Relaxed structures from a DFT study of La on Si's site near the interface of SiO2 on Si3N4

They can include metastable forms and reference structures, such as a clean host or a free molecule. Learned potentials proposed many of the starting structures, and made any amorphous part.

A periodic cell (H22LaN162O150Si193, charge -1), relaxed in HSE06:
528
Lattice="11.3 11.3 0 -11.3 11.3 0 0.0291 0.0511 25.4063" pbc="T T T"
Si 1.035 8.057 0.07
O 8.472 8.917 0.124
O -5.026 10.147 0.113
Si -4.45 8.631 0.225
O 6.343 10.199 0.174
O -2.256 5.903 0.335
Si 6.917 8.68 0.297
Si -8.086 9.724 0.292
Si 3.213 9.812 0.336
O -0.852 10.636 0.342
O 10.568 10.599 0.333
N 1.819 6.66 0.378
O -2.278 17.197 0.369
N 1.81 17.758 0.36
N -0.614 7.948 0.458
N -0.559 19.161 0.454
Si -1.652 2.229 0.679
O 4.937 5.978 0.683
Si -1.668 13.57 0.709
N -7.094 8.369 0.794
N 4.218 8.477 0.825
O 5.01 17.218 0.788
O -0.185 2.877 0.902
N 1.658 9.418 0.914
N 1.69 20.547 0.881
Si 1.155 1.915 0.987
O -0.217 14.268 0.953
Si -5.248 16.161 1.016
Si 3.382 3.888 1.076
N -7.536 11.144 1.062
N 3.799 11.218 1.119
Si 1.15 13.341 1.083
Si 6.147 16.099 1.081
N -2.959 3.095 1.302
Si -5.803 10.934 1.254
Si 5.524 10.945 1.311
N -3.008 14.423 1.261
Si -1.276 6.637 1.395
Si 3.49 15.136 1.352
Si -1.289 17.92 1.418
O 2.536 2.539 1.494
N -5.061 12.377 1.554
N -6.287 14.86 1.582
N 6.288 12.367 1.656
O 2.551 13.857 1.706
N 5.102 14.83 1.748
N -4.666 7.981 1.822
N 9.272 12.155 1.83
Si 1.556 6.189 1.915
N 6.62 8.01 1.865
Si 10.638 11.127 1.899
Si -0.704 11.158 1.905
N -2.06 12.211 1.867
N -0.076 5.543 1.99
Si -3.565 12.939 2.049
N -0.09 16.818 2.013
Si 1.53 17.434 1.982
Si 7.802 12.91 2.097
N 0.698 0.865 2.239
N 2.716 4.967 2.25
N 0.657 12.212 2.239
N -4.164 5.294 2.418
Si -6.259 8.439 2.363
Si 5.029 8.475 2.386
N 2.723 16.27 2.358
N -4.243 16.617 2.384
Si 1.305 9.248 2.606
Si -5.851 13.53 2.607
Si 1.31 20.493 2.575
Si -3.228 3.913 2.797
N -6.097 10.084 2.777
N 5.214 10.107 2.837
Si 5.545 13.485 2.751
Si -3.31 15.233 2.754
Si -3.893 6.935 2.94
N -2.144 7.119 2.893
N -0.328 9.813 2.882
Si -7.556 11.042 2.853
Si 3.77 11.069 2.905
Si -3.928 18.235 2.947
N -2.165 18.397 2.9
H -1.023 20.341 2.933
N -0.313 21.06 2.862
H -1.025 9.082 2.969
N 1.474 7.595 3.095
N 1.48 18.846 3.087
Si -0.281 4.636 3.43
N -4.299 13.906 3.351
N 7.108 13.878 3.427
H 3.602 6.954 3.467
N -8.909 10.186 3.507
N 2.394 10.233 3.535
Si -0.339 15.924 3.453
H 3.591 18.262 3.472
N -7.026 12.606 3.561
N 0.911 3.434 3.706
N -1.775 3.866 3.735
N -6.891 7.511 3.68
N 4.397 7.53 3.691
N 4.32 12.608 3.662
N -1.845 15.168 3.703
Si 0.725 1.712 3.812
Si 2.425 4.257 3.758
Si 0.701 13.013 3.846
N 0.862 14.742 3.758
Si 2.369 15.55 3.865
H -1.554 1.898 4.1
H -1.596 13.125 4.06
N -0.82 1.307 4.453
Si -1.634 6.715 4.521
N -0.839 12.609 4.475
Si -1.663 18.014 4.533
N -0.126 6 4.641
N -4.475 7.38 4.569
N 6.817 7.377 4.584
N -0.153 17.303 4.647
N 2.431 5.675 4.676
Si 1.354 6.928 4.701
N 2.404 16.979 4.745
Si 1.328 18.224 4.73
N 3.452 3.538 4.943
N -9.333 12.45 4.9
N 1.954 12.467 4.927
N 3.417 14.84 5.017
N -2.857 5.556 5.106
Si -6.057 7.213 5.146
Si -9.405 10.729 5.087
Si 1.897 10.74 5.115
Si -7.769 13.177 5.061
Si 3.522 13.18 5.122
N -2.875 16.851 5.122
Si 5.232 7.218 5.152
H -3.936 13.774 5.18
H 7.435 13.778 5.197
Si -2.248 4.028 5.446
Si -2.293 15.305 5.423
N 0.329 10.422 5.682
N 0.327 21.722 5.668
N -2.035 7.779 5.836
Si -1.017 11.612 5.785
Si 10.287 11.621 5.772
N -2.049 19.077 5.846
Si 3.302 4.987 5.913
Si -3.512 6.849 5.907
N -3.269 14.001 5.928
Si -3.528 18.146 5.922
N 4.856 5.677 6.014
N 8.078 14.021 5.961
Si 3.304 16.303 5.967
N 4.866 16.973 6.015
N 1.872 7.686 6.206
N -8.235 10.144 6.234
N 1.849 19.003 6.218
N 3.065 10.148 6.258
N -2.379 10.68 6.271
N 8.923 10.688 6.27
H -0.455 16.255 6.318
H -0.429 4.996 6.359
H -5.753 10.671 6.411
H 5.551 10.675 6.43
N -6.24 8.276 6.548
N 5.061 8.283 6.555
N -1.127 15.556 6.612
N -1.115 4.311 6.653
N -7.12 12.84 6.653
N 4.176 12.838 6.698
Si -7.949 8.528 6.792
Si 3.353 8.522 6.795
Si -2.008 9.08 6.884
Si -2.013 20.387 6.884
Si -7.026 11.139 6.952
Si 4.279 11.134 6.977
N -0.574 0.85 7.321
N 2.281 5.157 7.341
N -0.577 12.147 7.33
N -4.296 6.557 7.384
Si 0.35 10.638 7.386
N 2.284 16.477 7.382
Si -5.521 16.575 7.42
Si 5.796 16.576 7.42
N -4.308 17.856 7.399
Si 0.351 21.939 7.371
Si -3.841 13.786 7.527
Si 7.475 13.796 7.545
N -5.242 14.846 7.638
N 6.067 14.847 7.648
Si 1.841 6.78 7.724
N -3.609 9.161 7.73
N 7.689 9.167 7.733
Si -3.323 10.893 7.738
Si 7.981 10.899 7.742
Si 1.83 18.099 7.743
Si -4.975 8.134 7.837
Si 6.321 8.139 7.843
N -0.545 9.28 7.949
N -4.508 12.166 7.905
N 6.799 12.176 7.918
N -0.545 20.585 7.945
N -9.673 11.506 8.137
N 1.627 11.509 8.148
Si -6.625 13.844 8.063
Si 4.681 13.852 8.09
Si -1.042 3.796 8.239
Si -1.048 15.086 8.214
N 0.588 3.154 8.273
N 3.169 7.682 8.325
N 0.589 14.457 8.264
N 3.168 18.997 8.325
Si 0.532 1.492 8.409
Si 0.532 12.795 8.412
N -2.369 2.719 8.508
N -2.38 14.011 8.485
Si 1.964 4.062 8.608
Si 1.958 15.364 8.629
N -7.09 10.849 8.683
N 4.216 10.848 8.706
N 4.9 5.537 8.847
N 4.91 16.845 8.84
N 0.592 6.943 8.927
N -8.034 14.379 8.865
N 3.269 14.393 8.886
N 0.588 18.257 8.944
N -2.429 11.162 9.18
N 8.877 11.162 9.185
Si -5.64 11.67 9.22
Si 5.665 11.675 9.235
Si 0.245 8.594 9.287
Si 0.237 19.909 9.294
Si 4.302 7.012 9.435
Si -8.708 10.969 9.422
Si 2.594 10.968 9.431
Si 4.302 18.316 9.431
N -5.679 8.146 9.455
N 5.619 8.146 9.46
N -1.074 4.861 9.585
Si -1.895 12.759 9.565
Si 9.412 12.757 9.576
N -1.076 16.155 9.559
H -6.016 16.28 9.6
H 5.283 16.287 9.598
N -6.205 13.159 9.691
N 5.096 13.162 9.711
N 1.694 9.543 9.858
N 1.69 20.851 9.861
N -0.209 1.265 9.972
N -0.216 12.57 9.969
N 1.723 4.834 10.145
H -1.952 16.192 10.056
H -1.903 4.799 10.155
Si 0.257 5.738 10.188
N 1.703 16.126 10.163
Si 0.243 17.038 10.19
N -4.839 10.652 10.29
N 6.468 10.65 10.297
Si -7.734 13.592 10.398
Si 3.563 13.595 10.414
Si -3.253 11.183 10.667
Si 8.054 11.179 10.673
N -8.889 12.29 10.661
N 2.406 12.292 10.668
Si -5.425 9.136 10.832
Si 5.873 9.137 10.836
N -0.39 8.67 10.881
N -0.395 19.984 10.89
N 3.874 6.487 11.032
H -2.497 7.029 11.037
N -2.859 12.878 10.968
N 8.448 12.874 10.976
N 3.866 17.786 11.025
H -2.497 18.339 11.021
Si 2.936 5.017 11.336
Si 2.925 16.319 11.344
Si 0.656 0.856 11.368
Si 0.649 12.156 11.364
Si 1.175 9.204 11.453
Si 1.176 20.51 11.457
N -7.632 14.767 11.701
N 3.663 14.772 11.712
N -0.123 6.243 11.829
Si -1.32 7.527 11.759
N -0.133 17.55 11.829
Si -1.326 18.836 11.759
O -4.241 8.742 11.908
O 7.056 8.74 11.914
N -6.817 9.16 11.908
N 4.481 9.162 11.912
N -2.591 10.759 12.22
N 8.709 10.755 12.229
Si -7.531 7.629 12.308
Si 3.77 7.63 12.312
N -10.343 10.673 12.272
N 0.948 10.669 12.263
N 2.043 8.009 12.392
N 2.042 19.312 12.391
Si -2.216 12.47 12.477
Si 9.087 12.467 12.487
N -0.508 1.584 12.602
N -0.512 12.888 12.592
O 2.239 5.408 12.766
O 2.234 16.718 12.774
Si 1.161 6.607 12.921
O -5.711 16.025 12.95
O 5.6 16.028 12.943
Si 1.154 17.916 12.924
Si -3.849 9.93 12.991
Si 7.446 9.93 12.995
N -5.2 11.05 13.027
N 6.095 11.053 13.029
N -1.684 8.155 13.312
Si -6.673 10.228 13.306
Si 4.621 10.23 13.31
Si -6.786 14.815 13.251
Si 4.52 14.824 13.255
N -1.702 19.45 13.312
H -1.115 8.969 13.513
O -8.019 11.109 13.508
O 3.269 11.105 13.51
H -1.133 20.263 13.52
O -5.895 13.526 13.585
O 5.404 13.53 13.586
N -6.639 7.046 13.748
O -3.26 12.939 13.657
O 8.038 12.941 13.659
N 4.65 7.047 13.757
Si -9.58 10.739 13.788
Si 1.707 10.736 13.782
Si -5.288 5.955 13.914
O -3.841 6.745 13.885
Si -4.786 12.436 13.945
Si 6.512 12.439 13.946
Si -5.308 17.248 13.928
O -3.859 18.031 13.904
Si 0.11 1.861 14.15
Si 0.114 13.171 14.134
O 1.145 3.089 14.248
O 1.168 14.382 14.215
O 0.845 6.873 14.501
Si -2.881 7.93 14.515
O 0.839 18.187 14.503
Si -2.897 19.224 14.516
O 3.581 3.698 14.611
N -3.718 9.433 14.642
N 7.572 9.43 14.644
O -10.337 11.868 14.618
O 0.94 11.862 14.608
O 3.59 15.014 14.616
O 1.508 9.42 14.667
O 1.527 20.723 14.674
N -6.438 9.538 14.892
N 4.857 9.541 14.896
O -1.062 2.077 15.217
Si -6.776 7.912 15.238
Si 4.518 7.917 15.246
O -1.052 13.421 15.201
O -5.091 5.16 15.323
O -5.14 16.451 15.341
Si 2.236 3.278 15.444
Si 1.53 8.016 15.444
Si 2.237 14.578 15.431
O -4.894 11.822 15.459
O 6.404 11.826 15.459
Si 1.536 19.32 15.453
Si -5.002 10.184 15.623
Si 6.294 10.189 15.626
O 3.047 7.635 15.83
O 3.055 18.925 15.822
O -2.179 7.74 15.956
O -2.19 19.035 15.953
O -5.661 7.395 16.324
O 5.621 7.391 16.34
O -8.89 13.175 16.293
O 2.406 13.162 16.259
O 1.556 4.38 16.477
O 1.539 15.664 16.465
Si -4.965 5.966 16.715
Si -4.986 17.26 16.728
Si -1.054 1.956 16.822
Si -1.054 13.263 16.801
O -0.804 17.071 16.835
O -0.782 5.795 16.865
O 0.813 8.23 16.867
O 0.824 19.536 16.877
Si -1.996 6.787 17.248
O -5.13 9.959 17.236
O 6.164 9.966 17.235
O 8.767 12.831 17.221
O -2.551 12.854 17.175
Si -2.009 18.069 17.233
O 0.096 0.947 17.314
O -3.474 6.101 17.341
O 0.082 12.226 17.272
O -3.485 17.378 17.323
Si 0.227 4.657 17.407
Si -9.601 12.18 17.419
Si 1.689 12.171 17.384
Si 0.216 15.953 17.405
O -0.698 3.356 17.501
O 1.973 10.547 17.501
O -9.334 10.557 17.519
O -0.695 14.639 17.523
O 5.467 16.427 17.742
O -5.832 16.431 17.789
Si 1.219 9.22 18.097
Si 1.211 20.527 18.117
O -6.627 14.081 18.423
O 4.664 14.093 18.378
Si -5.444 10.75 18.623
Si 5.843 10.767 18.618
Si -3.332 13.09 18.558
Si 7.975 13.092 18.596
O -4.038 14.548 18.609
O 7.262 14.548 18.57
O -1.66 18.788 18.649
O -1.633 7.507 18.668
O -0.192 9.676 18.745
O 4.385 11.458 18.744
O -4.458 11.992 18.707
O 6.837 11.999 18.716
O 2.26 12.846 18.741
Si 5.792 15.203 18.732
O -6.9 11.438 18.78
O -9.015 12.839 18.783
Si -5.512 15.203 18.772
O -0.212 20.953 18.763
O 0.617 5.049 18.917
O 0.586 16.373 18.903
Si 3.828 12.93 19.135
O 2.07 8.31 19.177
Si -7.451 12.91 19.179
O 2.099 19.664 19.189
Si -1.306 8.833 19.567
Si -1.347 20.108 19.563
O -2.264 12.807 19.722
O 8.541 9.549 19.775
O -2.718 9.566 19.793
O 9.017 12.85 19.784
O -5.237 9.813 19.932
O 6.026 9.826 19.924
O -5.6 15.879 20.228
O 5.732 15.908 20.172
O 3.841 17.849 20.227
O 3.854 6.565 20.312
Si 0.765 4.849 20.503
Si 2.496 7.449 20.497
Si 0.738 16.245 20.505
Si 2.504 18.747 20.484
O 1.943 3.763 20.725
O -7.322 13.347 20.736
O 3.921 13.386 20.678
O 1.844 15.087 20.723
Si -3.913 9.812 20.875
Si 7.359 9.853 20.863
O 1.319 17.711 20.926
O 1.361 6.332 20.999
O -0.664 8.744 21.07
Si 4.843 16.891 21.093
O -0.728 19.939 21.064
Si 4.869 5.6 21.163
Si -2.339 12.284 21.25
Si 8.945 12.297 21.315
O -0.644 15.818 21.289
O -0.529 4.382 21.355
O 10.106 11.186 21.528
O -3.63 11.302 21.505
O 7.601 11.345 21.487
Si 3.133 14.52 21.517
O -1.058 11.364 21.574
Si -8.129 14.459 21.58
O 2.761 8.477 21.716
O 2.86 19.744 21.718
O 3.976 4.524 22.041
O -5.494 6.504 21.982
O 5.882 6.483 22.018
O -4.005 8.663 22.009
O 7.262 8.714 22.007
O 3.995 15.817 21.966
Si -0.455 9.981 22.145
O -2.34 13.692 22.05
Si -0.52 21.174 22.136
O 8.997 13.658 22.169
O 1.111 10.319 22.384
O 1.059 21.51 22.355
O 0.002 1.943 22.535
Si -1.261 14.84 22.473
Si -0.988 3.348 22.64
O 2.652 13.74 22.821
Si -4.458 7.348 22.884
Si 6.854 7.422 22.921
O -8.655 13.708 22.883
Si 2.175 9.264 23.003
O -0.017 13.975 23.012
Si 2.154 20.485 22.96
O -3.191 6.417 23.275
O -3.143 17.814 23.28
Si 1.175 2.354 23.549
O -1.187 9.517 23.499
O -1.191 20.71 23.53
O 0.492 3.84 23.716
O -1.957 4.212 23.717
La 2.07 5.673 23.697
Si 1.406 14.229 23.695
O -1.975 15.625 23.693
O 3.822 7.046 23.819
O 1.217 8.232 23.834
O 1.463 15.905 23.758
O 1.273 19.413 23.8
O -8.111 9.823 24.045
O 3.679 17.826 24.011
O 3.177 9.935 24.086
Si -2.918 5.278 24.427
N -5.181 7.765 24.381
Si -2.96 16.681 24.436
N 6.239 7.828 24.456
Si 2.549 16.788 24.596
H 9.521 13.078 24.721
H -1.74 13.111 24.752
O 1.329 1.433 24.871
O 1.503 13.19 24.932
O 3.152 4.213 24.961
O -4.354 4.741 25.033
O -4.382 16.104 24.99
Si -6.586 7.153 25.129
Si 4.711 7.3 25.09
Si -1.374 9.315 25.092
Si -1.304 20.581 25.131
O 3.358 15.524 25.207
O -2.892 8.917 25.304
Si 1.087 19.27 25.394
